DFT results

crystal  system  method  calculated minimum direct band gap [eV]  experimental value
cubic perovskite BaZrO$_{3}$  +1.6% biaxial strain in the (110) plane  DFT (PBE)  3.181  unstrained BaZrO3 (cubic perovskite, Pm-3m): smallest direct gap = 5.3 eV (Gamma-Gamma)